{"compound": "TiNbO₄", "space_group": "P-42₁m, No. 113", "method": "DFT (PBEsol)", "density [g/cm³]": 5.125, "mean distance to the nearest neighbour [Å]": 1.986, "lattice constant a [Å]": 4.719, "lattice constant c [Å]": 5.959, "mean distance from the Ti site to its 6 nearest neighbours [Å]": 1.994}